At the transition-state theory on rev-vdW-DF2//r2SCAN+rVV10 (no better than guessing on published processes) level, the initial uptake of (cyclopentadienyl)tris(dimethylamido)hafnium with no inhibitor on bare Cu(111) versus amorphous HfO2 with 6.7 F per nm² (precursor at 10 Pa) (remark: this method missed its lab check on sticking probabilities; first steps on ideal surfaces, not a film's selectivity; one patch of a glass that a learned potential made; the limits are for a further step that takes 1 s or no time; the slab has a lower form; this approach missed its lab check on selectivity; uptake on Cu(111) may be too high; uptake on fluorinated HfO2 may be too high) shows a lower limit of log10 of the uptake rate on Cu(111) over that on fluorinated HfO2 at 250 °C of -2.5, a lower limit of log10 of the uptake rate on Cu(111) over that on fluorinated HfO2 at 350 °C of -3.1, an upper limit of log10 of the precursor uptake rate on Cu(111) divided by that on the fluorinated HfO2 surface at 250 °C of 0.8 and an upper limit of log10 of the precursor uptake rate on Cu(111) divided by that on the fluorinated HfO2 surface at 350 °C of 2.9.